Calculated properties

PBE predicts that NiBe (Pm-3m) has an E_form of -0.47 eV per atom.
r2SCAN gives Li₄EuP₂ (R3̄m) an E_form of -0.96 eV per atom.
r2SCAN+rVV10 gives TlAuCl4 (I4/mcm) an E_form of -0.76 eV per atom.
r2SCAN gives Li₃AgO₂ (Iba2) an E_form of -1.49 eV per atom.
HSE06 gives LiLa₂OsO₆ (C2/m) an E_form of -2.54 eV per atom.
PBE gives CaNi₄Pt₄Al₄ (I4/mmm) an E_form of -0.64 eV per atom.
r2SCAN predicts that Rb₂KHoF₆ (Fm3̄m) has an E_form of -3.57 eV per atom.
r2SCAN+rVV10 gives SrBi₂O₄ (I4/mmm) an E_form of -1.83 eV per atom.
r2SCAN predicts that Lu₂BC₂ (I4/mmm) has an E_form of -0.64 eV per atom.
r2SCAN+rVV10 gives Th(CO₃)₂ (P4₂/nmc) an E_form of -2.24 eV per atom.
r2SCAN+rVV10 gives La₂SbAs (R3̄m) an E_form of -1.66 eV per atom.
r2SCAN+rVV10 predicts that Rb4RaAs2 (P21/m) has an E_form of -0.63 eV per atom.